DFT results

| formula | case | method | remark | normal-component kinetic energy of the leaving fragment at 412.73 fs [eV] | normal-component kinetic energy of the leaving fragment at 442.15 fs [eV] |
|---|---|---|---|---|---|
| aminated monoclinic HfO2(001), with 3.8 bridging NH2 and 3.8 bridging OH per nm², then modified (added HF: 0.9 per nm²) | recoil ejection of Hf(NH3) from the surface, single trajectory, 19.27 eV kick to the whole Hf(NH$_{3}$) group along the outward normal (5 Hf-O and 1 Hf-F surface bonds, Hf 2.72 Å below the topmost atom), 1.06 nm² cell at 0 K, fragment taken as the kicked atoms with the ligands they carried, less any lost on the way | r2SCAN molecular dynamics | may be off, as the trajectory didn't conserve energy well | 0.71 | 0.96 |